Formula  Case  Method  Remark  Result
a-SiO2 with 4.1 surface OH sites per nm²  band of the antisymmetric deformation of CH3 bonded to C (mixed with the scissor of CH2 bonded to C and N; 4 modes per cell) at the reacting site after the step O-H* + O-Hf(NEtMe)3* → (O)2Hf(NEtMe)2* + HNEtMe (earlier: Hf(NEtMe)4 binds at O-H and loses NEtMe as HNEtMe), simulation cell of 1.5 nm²  rev-vdW-DF2  not checked against measurements; one small patch, and a learned potential made the glass; the product may have lower forms  integrated IR absorption intensity per cell, polarised along the surface normal 4.8 km/mol
Si(100)-(2×1)-H phase with all dimers doubly occupied as H–Si–Si–H  band of the antisymmetric Hf-Cl stretch of Cl bonded to Hf (2 modes per cell) at the reacting site after the step Si-H* + HfCl4 → Si-HfCl3* + HCl, simulation cell of 1.2 nm²  PBEsol  not checked against measurements; the product may have lower forms; rough, from few k-points  sum of the two in-plane components of the infrared intensity per cell 180 km/mol